Calculated properties

* rhombohedral CdAsSe₃ [R3̄, #148]: rVV10 formation energy -0.18 eV/atom
* antifluorite Mg₂C, (110) in-plane biaxial strain of +0.75%: PBEsol (remark: without LO-TO splitting) top zone-centre optical mode 407 1/cm
* B11 TiAg, ε_[110] = +2.4%, uniaxial: EAM (force field) strain energy per atom 1.334 meV/atom, σ (uniaxial, tension positive) 1.044 GPa
* hexagonal yttrium zinc carbide Y₂ZnC [P6₃/mmc, #194]: PET-OMat-S (machine-learned potential) average volume per atom 21.3 Å3/atom